First-principles data

## hafnium zirconate (Pc), defect pair of a substitutional Sr impurity at the Hf site and a substitutional W impurity at the Hf site, polar orthorhombic phase, Hf and Zr in alternate (001) planes, charge -2, spin 1, about C1 symmetry, nucleus: Hf with 7 O at 2.04 to 2.25 Å, 3.49 Å from the atom with the most spin
HSE results
remark: hardly checked against measurements for such a metal; the isotropic part lacks core polarization
A_iso(¹⁷⁷Hf): 6.79 MHz
¹⁷⁷Hf anisotropic hyperfine parameter b (A∥ = a + 2b): 0.35 MHz

## HfO2 (Pca21), Lu on Hf's site, charge 0, spin 1/2, about C1 symmetry, nucleus: Hf with 7 O at 2.03 to 2.21 Å, 2.18 Å from the atom with the most spin
PBEsol on HSE06 geometries results
remark: a lower, rearranged state exists; the defect's images may have set the spin's place; the electron may be partly the host's own; the isotropic part lacks core polarization
A_iso(¹⁷⁷Hf): -16.7 MHz
¹⁷⁷Hf anisotropic hyperfine parameter b (A∥ = a + 2b): 0.36 MHz

## alpha-aluminum(III) oxide, defect pair of a substitutional F impurity at the O site and a substitutional Hf impurity at the Al site, charge +1, spin 1/2, about C1 symmetry, nucleus: Hf with 5 O at 1.99 to 2.12 Å and 1 F at 2.10 Å, part of the defect and with the most spin
PBEsol on HSE06 geometries results
remark: hardly checked against measurements for such a metal; the orbital term is left out, and may be large; the isotropic part lacks core polarization
A_iso(¹⁷⁷Hf): 45.6 MHz
¹⁷⁷Hf anisotropic hyperfine parameter b (A∥ = a + 2b): -15.8 MHz